{"compound": "Ti3GeO8", "space_group": "C222", "method": "DFT (r2SCAN)", "Fröhlich coupling constant α for electrons": 2.01, "binding energy of the electron polaron [meV]": 190, "polaron-renormalized electron effective mass [m_e]": 1.7, "mean LO phonon frequency ωLO [meV]": 93}